DFT results

We ran r2SCAN on HSE06 geometries on hafnium-site niobium in monoclinic HfO₂ (charge -1, spin 1, about C1 symmetry, nucleus: Nb with 7 O at 2.11 to 2.28 Å, part of the defect and with the most spin) (remark: transition-metal guests' couplings missed their lab check; the orbital term is left out, and may be large; in a test radical the isotropic part was over 25% off the all-electron value) and found that its anisotropic hyperfine constant b of ⁹³Nb (A∥ = a + 2b) is 23.2 MHz.
We ran HSE06 on substitutional niobium in Si (charge 0, spin 1/2, about D2d symmetry, nucleus: Nb with 4 Si at 2.51 to 2.52 Å, part of the defect and with the most spin) (remark: transition-metal guests' couplings missed their lab check; the orbital term is left out, and may be large) and found that its anisotropic hyperfine constant b of ⁹³Nb (A∥ = a + 2b) is -63.7 MHz.